Calculated properties

[HSE06 ΔSCF on r2SCAN+rVV10 geometries] fluorinated monoclinic HfO2(-111) surface (18.3 F/nm²), P atom (bonded to 3 H, and to Hf of the surface) of intact adsorbed PH3, coverage = 0.76/nm2 (remark: not checked against measurements; the surface is metastable, as it has a lower form; a bond of the surface opens): P 2p3/2 BE shift from P with 3 bonded H neighbors in PH3 vapor = 0.51 eV
[PBEsol ΔSCF on r2SCAN+rVV10 geometries] hydroxylated α-Al2O3(0001) slab carrying 15.3 bridging OH groups per square nanometer of surface, P atom (in a molecule with no bond to the surface; bonded to 3 O and C) of intact adsorbed BuPO3H2, coverage = 0.73/nm2 (remark: not checked against measurements): core-level P 2p3/2 binding-energy shift (relative to P bonded to 3 O and C in gaseous BuPO3H2) = -1.72 eV